First-principles data

the coincidence interface of Al3Sc(111) with Si-terminated 3C-SiC(111), matched at 4:13 surface cells, rotated by 13.9°, SiC strained by 4.1% and 4.1% by GGA-PBEsol (remark: the same calculation in r2SCAN missed its lab check; an idealized interface; the partner is strained, as a thick film wouldn't be; its electronic or magnetic state is unsure) => adhesion energy 2.82 J m⁻²
Mo-terminated A15 Mo3Al(001) / 7 atomic planes of Ta-terminated rock-salt TaN(111) / Mo-terminated A15 Mo3Al(001) junction, layers given from bottom to top, coincidence supercell of 5:15:5 surface cells, strain ≤ 2.1%, close-packed directions rotated by 13° then 13° from one crystal to the next by RPBE (remark: the same calculation in r2SCAN missed its lab check; an idealized interface; a lower structure may exist) => adhesion work between TaN and the top Mo3Al 3.68 J m⁻²
L12 Al3Sc(111) / 11 atomic planes of N-terminated rock-salt TiN(111) / L12 Al3Sc(111) junction, lowest layer first, 2D unit cells matched 1:4:1, largest strain 2.3%, close-packed atomic rows parallel, two aligned leads by r²SCAN (remark: this method missed its lab check; an idealized interface) => adhesion work between TiN and the top Al3Sc 4.55 J m⁻²
rock-salt ZrN(001) / bcc Mo(110) junction, bottom-up sequence, lattice matching 4:6 (surface cells), largest strain 1.5%, in-plane rotation of close-packed rows 11° per successive crystal by r²SCAN (remark: this method missed its lab check; an idealized interface) => Mo-on-ZrN work of adhesion 2.43 J m⁻²